At the PBEsol level, Lu3PdNi2 (P4/mmm, #123) (ε_biax = -1% in the (100) plane) shows a density of states within about 0.2 eV of the Fermi level of 0.588 states/eV per atom, an energy relative to the unstrained cell of 1.779 meV/atom and a mean in-plane stress, positive in tension of -1.690 GPa. At the r2SCAN+rVV10 level, Ru2CuAl4 (I4/mmm, #139) shows a density of states within about 0.2 eV of the Fermi level of 0.406 states/eV per atom. At the r²SCAN level, AgCuPS4 (I-4, #82) shows a density of states within about 0.2 eV of the Fermi level of 0.666 states/eV per atom. At the PBEsol level, Fe2PtAlC (P4/mmm, #123) shows a density of states within about 0.2 eV of the Fermi level of 0.802 states/eV per atom, a spin polarisation near the Fermi level of -27.78 %, a largest spin moment on one atom of 1.396 μB and an orbital moment of the most magnetic element of -0.013 μB. At the r²SCAN level, Lu4ScAl5 (P4/mmm) (on the lattice of Lu4ScIn5) shows a density of states within about 0.2 eV of the Fermi level of 0.663 states/eV per atom. According to TPSS, Ti2InGe (P4/mmm, #123) has a density of states within about 0.2 eV of the Fermi level of 0.496 states/eV per atom and a mean Fermi velocity of 3.931 10⁵ m/s. According to MS-B86bl, TiRu4In (F-43m, #216) has a density of states within about 0.2 eV of the Fermi level of 1.070 states/eV per atom. According to rVV10, UAg2Si2 (P4/nmm, #129) has a density of states within about 0.2 eV of the Fermi level of 1.008 states/eV per atom, a spin polarisation near the Fermi level of 58.40 % and a largest spin moment on one atom of 2.286 μB. According to r2SCAN-L, Pt2ZnSi (P21/m) has a density of states within about 0.2 eV of the Fermi level of 0.374 states/eV per atom. According to AM05, Ru2Ga2Ge (P-3m1, #164) (in the unit cell of Co2Ga2Ge) has a density of states within about 0.2 eV of the Fermi level of 0.411 states/eV per atom. At the v2-sregTM level, Mn2AgSnS4 (I-4, #82) shows a density of states within about 0.2 eV of the Fermi level of 0.598 states/eV per atom and a largest spin moment on one atom of 4.099 μB. At the OFR2 level, Nb2MoTe6 (C2/m, #12) (remark: doubtful) shows a density of states within about 0.2 eV of the Fermi level of 0.337 states/eV per atom. According to BEEF-vdW, ZrTaNi2Ge4 (P4mm, #99) has a density of states within about 0.2 eV of the Fermi level of 0.779 states/eV per atom. At the MGGAC level, CaAuZn2Ga (I4mm) (on the lattice of SrAuZn2Ga) shows a density of states within about 0.2 eV of the Fermi level of 0.443 states/eV per atom. According to PBEsol, W2B3 (Imm2, #44) (+1% biaxial strain in (100), no Poisson relaxation) has a density of states within about 0.2 eV of the Fermi level of 0.267 states/eV per atom, an energy relative to the unstrained cell of 4.592 meV/atom and a mean in-plane stress, positive in tension of 7.654 GPa. According to PBEsol, MoRu3Si2 (P4/mmm, #123) has a density of states within about 0.2 eV of the Fermi level of 0.419 states/eV per atom, a shear modulus (Hill average) of 138.9 GPa, a Young's modulus (Hill average) of 359.6 GPa, an elastic constant C11 of 535.9 GPa, an elastic constant C12 of 138.9 GPa and an elastic constant C13 of 203.3 GPa.